Computed values

At the r2SCAN level, boron at the Σ17 (530)[001] symmetric tilt boundary of bcc Mo (solute at its minimum-energy site, area per solute 0.87 nm²) shows a d_min(B-Mo) at the B solute of 2.19 angstrom, a Bader charge of the B solute of -1.07 e and a boron solute atomic volume from Voronoi analysis of 11.0 Å3.